DFT results

an O vacancy with added S near the interface of amorphous HfO2 on amorphous In2O3, 0.6 Å into the amorphous In2O3 from interface 1 | HISS (remark: one site in one model; the glass itself may hold the carrier; the passivant doesn't stay bonded at the defect; includes a wider rearrangement of the stack; the same calculation in HSE06 missed its lab check) | transition level above valence band of amorphous In2O3 (+4/+2): 2.25 eV